DFT results

underdense amorphous InGaZnO₄ of density 5.24 g/cm³, In atom (neighbours O at 2.10, 2.11, 2.12, 2.14 and 2.17 Å; nearest metal Ga at 3.13 Å; 4.79 Å from the defect) at an O vacancy (charge +1; the missing O was bonded to 2 Ga and 2 Zn; nearest metals Ga at 1.7 Å, Zn at 2.1 Å, Zn at 2.3 Å, Ga at 2.6 Å and Zn at 3.5 Å) / HSE06 on r2SCAN geometries (remark: not checked against measurements; a learned potential made the glass; the structure isn't a minimum in HSE06; this method's Ga and In couplings were 30 to 70% too small in two measured radicals; the isotropic part lacks core polarization; this form is never the stable one in HSE06) / Fermi contact term for ¹¹⁵In: 135 MHz / weakest principal hyperfine coupling to the indium-115 nucleus: 131 MHz / intermediate-magnitude principal value of the ¹¹⁵In hyperfine tensor: 131 MHz / ¹¹⁵In hyperfine interaction along the principal axis of strongest coupling: 143 MHz